Calculated properties

MnP-type nickel monosilicide (+1.2% (001) biaxial strain) was studied in DFT-PBE, where its density of states within about 0.2 eV of the Fermi level equals 0.246 states/eV per atom.

tetragonal AuLi2AsTe4 in P-42m (-2.4% (110) biaxial strain) was studied in PBE+D4, where its density of states within about 0.2 eV of the Fermi level equals 0.497 states/eV per atom, its energy relative to the unstrained cell equals 2.110 meV/atom and its mean in-plane stress, positive in tension equals -0.378 GPa.

Within DFT-PBE, hexagonal Ba2Zr2Se3Te3 in P-6m2 is found to have a density of states within about 0.2 eV of the Fermi level of 0.329 states/eV per atom.

Within rVV10, rhombohedral CdSnSe2Te in R3m (at the lattice parameters of PbSnSe2Te) is found to have a density of states within about 0.2 eV of the Fermi level of 0.516 states/eV per atom.

W3Ag in P2/m (at 2.5 GPa) was studied in rev-vdW-DF2, where its density of states within about 0.2 eV of the Fermi level equals 0.637 states/eV per atom.

Within DFT-PBEsol, tetragonal Sn2P in I4_1/amd (+2.25% (001) biaxial strain) is found to have a density of states within about 0.2 eV of the Fermi level of 0.391 states/eV per atom, an energy relative to the unstrained cell of 8.146 meV/atom and a mean in-plane stress, positive in tension of 2.530 GPa.

Within DFT-PBE, cubic In2CuSn in Fm-3m (at the lattice parameters of Ag2CuSn) (remark: doubtful) is found to have a density of states within about 0.2 eV of the Fermi level of 0.449 states/eV per atom and a mean Fermi velocity of 9.560 10⁵ m/s.

Within LDA (VWN), LaZrBr2 in R3m (+1% biaxial strain in the (0001) plane) (remark: doubtful: the average over energy may be far from the value at the Fermi level itself, and can even change the other way) is found to have a density of states within about 0.2 eV of the Fermi level of 1.172 states/eV per atom.

Within DFT-PBEsol, TaNbN in P4/nmm is found to have a density of states within about 0.2 eV of the Fermi level of 0.598 states/eV per atom.

monoclinic CoAl7 in P2/m was studied in DFT-PBEsol, where its density of states within about 0.2 eV of the Fermi level equals 0.470 states/eV per atom.

Within DFT-PBEsol, orthorhombic SnSi3C2Ge2 in Pmm2 (uniaxial strain ∥ [010]: +1.5%, transverse dimensions constant) is found to have a density of states within about 0.2 eV of the Fermi level of 0.231 states/eV per atom, an energy relative to the unstrained cell of 2.084 meV/atom and a uniaxial stress, positive in tension of 2.673 GPa.

Within DFT-PBE, CoCuSi2 in Pmc21 (+1.5% biaxial strain in the (001) plane) is found to have a density of states within about 0.2 eV of the Fermi level of 0.317 states/eV per atom.

Within rev-vdW-DF2, rhombohedral Sc4C2Ge in R3m is found to have a density of states within about 0.2 eV of the Fermi level of 0.497 states/eV per atom.

YbGeP2 in P3m1 was studied in PW91 (remark: doubtful: the cell's symmetry or starting geometry may have kept it from a lower structure), where its density of states within about 0.2 eV of the Fermi level equals 1.170 states/eV per atom and its mean Fermi velocity equals 1.268 10⁵ m/s.

monoclinic ordered NiSi0.25Ge0.75 in Pm (-0.75% (010) biaxial strain) was studied in DFT-PBEsol, where its density of states within about 0.2 eV of the Fermi level equals 0.281 states/eV per atom, its energy relative to the unstrained cell equals 0.792 meV/atom and its mean in-plane stress, positive in tension equals -1.127 GPa.

Mn3Fe3Sn2 in P-6m2 (+3% biaxial strain in the (0001) plane) was studied in AM05 (remark: doubtful: the cell may not be fully relaxed), where its density of states within about 0.2 eV of the Fermi level equals 1.010 states/eV per atom, its spin polarisation near the Fermi level equals -27.11 % and its largest spin moment on one atom equals 2.675 μB.

AuTlAsCl in P3m1 was studied in DFT-r2SCAN, where its density of states within about 0.2 eV of the Fermi level equals 0.537 states/eV per atom and its mean Fermi velocity equals 3.209 10⁵ m/s.

Pt in Fm-3m was studied in vdW-DF2, where its density of states within about 0.2 eV of the Fermi level equals 2.193 states/eV per atom, its mean Fermi velocity equals 3.427 10⁵ m/s, its shear modulus (Hill average) equals 21.03 GPa, its elastic constant C11 equals 171.5 GPa and its elastic constant C12 equals 147.9 GPa. When Pt (Fm-3m) is measured, the shear modulus is 61 GPa (fcc), the C11 is 346.7 GPa (cubic, single crystal) and the C12 is 250.7 GPa (fcc, 298 K).

Within DFT (LDA), tetragonal Zr3Ti3In2C2 in P4mm is found to have a density of states within about 0.2 eV of the Fermi level of 0.632 states/eV per atom and an energy relative to the P-4m2 order of 5.793 meV/atom.

Within revPBE, tetragonal Sc2PCl3 in P4/mmm (uniaxial strain ∥ [110]: +3%, transverse dimensions constant) is found to have a density of states within about 0.2 eV of the Fermi level of 0.361 states/eV per atom, an energy relative to the unstrained cell of 6.578 meV/atom and a uniaxial stress, positive in tension of 2.986 GPa.

NaCl-type tin antimonide was studied in DFT-PBE, where its density of states within about 0.2 eV of the Fermi level equals 0.468 states/eV per atom, its mean Fermi velocity equals 13.13 10⁵ m/s, its shear modulus (Hill average) equals 23.61 GPa, its Young's modulus (Hill average) equals 61.43 GPa, its elastic constant C11 equals 118.8 GPa and its elastic constant C12 equals 17.74 GPa.

Within DFT (LDA), orthorhombic ordered In0.5Ga0.5 in Aem2 (uniaxial strain ∥ [001]: -1.2%) is found to have a density of states within about 0.2 eV of the Fermi level of 0.233 states/eV per atom, an energy relative to the unstrained cell of 0.694 meV/atom and a uniaxial stress, positive in tension of -0.711 GPa.

rhombohedral Sc2Nb2CN3 in R-3m (-3% (0001) biaxial strain) was studied in WC, where its density of states within about 0.2 eV of the Fermi level equals 0.382 states/eV per atom.

tetragonal NbRu2Al in P4/mmm was studied in revPBE, where its density of states within about 0.2 eV of the Fermi level equals 0.317 states/eV per atom and its mean Fermi velocity equals 4.115 10⁵ m/s.